First-principles data

| formula | symmetry | theory | distance between the nearest copper and zinc atoms [Å] | distance between the nearest rhodium and indium atoms [Å] | distance between the nearest rhodium and zinc atoms [Å] |
|---|---|---|---|---|---|
| RhCuZnIn | F-43m | r2SCAN | 2.68 | 2.68 | 2.68 |